First-principles data

With transition-state theory on RPBE//r2SCAN+rVV10, we obtain for the reaction SiH3(g) + Cl* → SiH3Cl(g) (abstraction by a radical) at a surface Si atom on Cl:Si(111) surface (simulation cell of area 1.15 nm²) (remark: r2SCAN+rVV10 missed its lab check on barriers; a barrierless path may exist) a log10 of the pseudo-first-order rate constant (s⁻¹) for reaction of a free site with the gas at 1 Torr and 400 °C of 2.0, a log10 of the pseudo-first-order rate constant (s⁻¹) for reaction of a free site with the gas at 1 Torr and 600 °C of 2.6, a log10 of the pseudo-first-order rate constant (s⁻¹) for reaction of a free site with the gas at 1 Torr and 800 °C of 3.0 and a log10 of the pseudo-first-order rate constant (s⁻¹) for reaction of a free site with the gas at 1 Torr and 1000 °C of 3.3.

Calculations on the reaction O-Sn(NMe2)3* + NH3 → O-Sn(NH2)(NMe2)2* + HNMe2 (co-reactant's ligand exchange; following O-H* + Sn(NMe2)4 → O-Sn(NMe2)3* + HNMe2; the grafted Sn is bonded to one O of the surface) on low-cristobalite SiO2(101) with 4.9 single silanol groups per square nanometre (surface supercell of 1.63 nm²) with transition-state theory on rev-vdW-DF2//r2SCAN+rVV10 (remark: r2SCAN+rVV10 missed its lab check on barriers; the products lie above the transition state) yield a log10 of the gas-surface reaction rate in s⁻¹ per free site at a reactant gas pressure of 1 Torr and 100 °C of 4.5, a log10 of the gas-surface reaction rate in s⁻¹ per free site at a reactant gas pressure of 1 Torr and 200 °C of 3.8, a log10 of the gas-surface reaction rate in s⁻¹ per free site at a reactant gas pressure of 1 Torr and 300 °C of 3.3, a log10 of the gas-surface reaction rate in s⁻¹ per free site at a reactant gas pressure of 1 Torr and 400 °C of 3.0, a base-10 logarithm of the rate constant (s⁻¹) at 100 °C, with the adsorbed state as the initial state of 6.6 and a base-10 logarithm of the rate constant (s⁻¹) at 200 °C, with the adsorbed state as the initial state of 7.6.